Computed values

compound & symmetry & method & result \\
\hline
spinel Y2CdTe4 & - & r²SCAN & ρ 5.32 g/cm³; formation energy with respect to competing phases 17 meV/atom; atomization energy per atom 3.99 eV atom⁻¹ \\
MgPdAuIn & P4/nmm & GGA-PBE & ρ 10.15 g/cm³; formation energy with respect to competing phases 20 meV/atom; atomization energy per atom 3.18 eV atom⁻¹; DOS at E_F 0.31 per eV per atom \\
VReO6 & C2 & r2SCAN+rVV10 & ρ 5.62 g/cm³; formation energy with respect to competing phases 14 meV/atom; atomization energy per atom 5.76 eV atom⁻¹ \\
ZrPtGa & Pnma & r²SCAN & ρ 11.43 g/cm³; formation energy with respect to competing phases 79 meV/atom; atomization energy per atom 5.74 eV atom⁻¹; DOS at E_F 0.77 per eV per atom \\